Simulation summary

## monoclinic C₁₁H₂₀N₂O₂ (space group Pc, monoclinic)
r2SCAN+rVV10 results
electrons per atom (filled shells, N 2p): 3.9
band centre from the valence band top (filled shells, N 2p): -5.14 eV

## Rb2TiTeSe2 (space group Cmcm)
r2SCAN+rVV10 results
electrons per atom (filled shells, Te 5p): 4.9
band centre from the valence band top (filled shells, Te 5p): -1.27 eV
electrons per atom (filled shells, Se 4p): 4.8
band centre from the valence band top (filled shells, Se 4p): -2.23 eV